Calculated properties

| formula | symmetry | method | remark | formation enthalpy [eV atom⁻¹] |
|---|---|---|---|---|
| Ta2Te | P4/nmm | SevenNet-l3i5 (machine-learned potential) | doubtful: it includes the strain energy of another functional's geometry | -0.23 |